1. ZnCoAl4O8 [F-43m, #216]: r2SCAN+U largest atomic magnetic moment 2.49 μ_B, saturation magnetic polarisation Js 0.00 T, lowest energy among non-FM spin configurations, referenced to FM -3 meV per magnetic atom